First-principles data

r²SCAN, from the optical spectrum predicts that TlMgTa2O6 (R3) (wavelength: 633, thickness: 200) has a plasma frequency of the conduction electrons of 1.54 eV. r²SCAN, from the optical spectrum predicts that orthorhombic RhMg2BaH8 (Pmmm) (wavelength: 633, thickness: 10) has a plasma frequency of the conduction electrons of 3.52 eV. PBEsol, from the optical spectrum predicts that tetragonal Ir8Mg (I4/mmm) (wavelength: 633, thickness: 10) has a plasma frequency of the conduction electrons of 4.02 eV. r²SCAN+rVV10, from the optical spectrum gives orthorhombic ScKBrCl2 (Cmcm) a plasma frequency of the conduction electrons of 2.16 eV. r²SCAN, from the optical spectrum gives cubic Al16Cu9 (Fm-3m) a plasma frequency of the conduction electrons of 6.63 eV. r²SCAN, from the optical spectrum predicts that NaLi2Cu2S3 (P-3m1) has a plasma frequency of the conduction electrons of 3.04 eV. PBE, from the optical spectrum predicts that orthorhombic ThSbTe (Immm) (wavelength: 1064, thickness: 10) has a plasma frequency of the conduction electrons of 1.59 eV. PBE, from the optical spectrum gives CsCu3S3 (P-62m) (wavelength: 633, thickness: 10) a plasma frequency of the conduction electrons of 3.31 eV. r²SCAN, from the optical spectrum gives monoclinic Zr2Se2S (C2/m) a plasma frequency of the conduction electrons of 3.83 eV. PBEsol, from the optical spectrum predicts that tetragonal InTl2Ca (P4/mmm) (wavelength: 633, thickness: 10) has a plasma frequency of the conduction electrons of 7.66 eV. r²SCAN, from the optical spectrum gives cubic Pd3Sb (Fm-3m) a plasma frequency of the conduction electrons of 7.22 eV. r²SCAN, from the optical spectrum predicts that antifluorite Be2B (Fm-3m) has a plasma frequency of the conduction electrons of 9.21 eV. PBEsol, from the optical spectrum predicts that cubic Pt2Ba (Fd-3m) (wavelength: 633, thickness: 10) has a plasma frequency of the conduction electrons of 3.73 eV. r²SCAN, from the optical spectrum predicts that L12 Pt3Ti (Pm-3m) has a plasma frequency of the conduction electrons of 2.60 eV. r²SCAN+rVV10, from the optical spectrum predicts that Ag2BeCl6 (C222) has a plasma frequency of the conduction electrons of 2.66 eV. r²SCAN, from the optical spectrum predicts that trigonal Cu2Li3P2 (P3m1) has a plasma frequency of the conduction electrons of 4.27 eV.